compound; space group; functional; bulk modulus B [GPa]; measured
CdIr2Se4; Fd-3m; r2SCAN meta-GGA; 100; -
ordered Mg0.5Cd0.5Sb2; F222; r2SCAN+rVV10; 36; -
Ta7Fe17Al8; Fm-3m; r2SCAN meta-GGA; 233; -
HfOs; Pm-3m; r2SCAN meta-GGA; 236; -
CuAl4; Cmmm; r2SCAN meta-GGA; 93; -
Zr3N2; R-3m; DFT (PBEsol); 196; -
ordered CuGa0.5Al0.5Se2; I-42m; r2SCAN meta-GGA; 72; -
Cr2TiV2O10; Pc; r2SCAN+U; 188; -
LiBeP; R3m; r2SCAN meta-GGA; 79; -
HfGeCl6; R3; r2SCAN meta-GGA; 10; -
Te8S; C2; r2SCAN meta-GGA; 15; -
CaB2C14; Imm2; r2SCAN meta-GGA; 105; -
FeCo9; P4/m; r2SCAN meta-GGA; 210; -
GaAlTe5; Cm; r2SCAN+rVV10; 21; -
TiNb6V4O14; C2/c; r2SCAN+U; 187; -
LaPd3Se4; Pm-3n; r2SCAN meta-GGA; 92; -
Pa3Ir3Sb4; I-43d; r2SCAN meta-GGA; 149; -
Sc3B5C; P-62m; r2SCAN meta-GGA; 208; -
KBaTlGe; F-43m; r2SCAN meta-GGA; 27; -
SrMg2F6; Pnma; r2SCAN meta-GGA; 85; -
Li16Cu5Al11; F-43m; r2SCAN meta-GGA; 55; -
Nb3CuB3; Cmcm; r2SCAN meta-GGA; 253; -
GeO2; I4_1/amd; r2SCAN meta-GGA; 200; GeO2 (argutite, P42/mnm): bulk modulus 258 GPa (isothermal)
ordered In0.3Ga0.2Al0.5Sb0.8As0.2; P1; r2SCAN meta-GGA; 55; -
Ir2GaGe; Pmn2_1; DFT (PBEsol); 176; -
TlBaAsO4; Pnma; r2SCAN meta-GGA; 55; -
LiPd2Cu2; R-3m; r2SCAN meta-GGA; 133; -
Ti9O2N4; P-3c1; r2SCAN meta-GGA; 231; -
Y2AlGe2; P4/mbm; r2SCAN meta-GGA; 82; -
MgNiP2O7; P1; r2SCAN+U; 119; -
RuAs4; P2_1/c; r2SCAN+rVV10; 124; -
CuAl4BSe8; F-43m; r2SCAN meta-GGA; 77; -